DFT results

TM predicts that Rh₂Co₃Ta₃ (Amm2) has an average DOS within approximately ±0.4 eV of the Fermi level of 0.876 states/eV per atom and a mixing enthalpy with respect to Cmmm Ta₃Rh₅ and Cmmm Ta₃Co₅ of 28.21 meV per atom.
DFT-r2SCAN gives Cu2CdHfSe2Te2 (Fmm2) (+1% biaxial strain in the (001) plane, other dimensions held) (remark: doubtful) a mean electronic dielectric constant ε∞ of 8.930 and a n_avg (long-wavelength limit, mean over directions) of 2.988.
DFT-r2SCAN predicts that In₂O₃ (P6₃/mmc) (at 4 GPa) has a calculated band gap Eg of 1.35 eV. Measurements on In2O3 (bixbyite, Ia-3) at ambient pressure find a band gap of 2.7 eV (indirect, from optical absorption, approximate).
rSCAN gives AlMo₂Sb₃ (P4̄m2) a magnetization M of 0.26 μB/atom.
DFT (LDA) gives B2 AlRh (Pm3̄m) an average DOS within approximately ±0.4 eV of the Fermi level of 0.336 states/eV per atom.
DD-PBE0 predicts that Au₃Cs₃P₂ (R3̄m) (+1.5% uniaxial strain along [11-20]) has a calculated band gap Eg of 1.97 eV.
optB86b-vdW gives SnCdO₃ (R3c) (remark: doubtful: it includes the strain energy of another functional's geometry) an enthalpy of formation of -1.63 eV/atom.
LAK gives Al₂Li (Fm3̄m) an average DOS within approximately ±0.2 eV of the Fermi level of 0.332 states/eV per atom and a Fermi-surface average of vF of 11.94 10⁵ m/s.